Simulation summary

With LDA (VWN), we obtain for orthorhombic GeS (Pnma, No. 62) (remark: doubtful: it includes the strain energy of another functional's geometry) a relative energy (rocksalt phase = 0) of -18.15 meV/atom.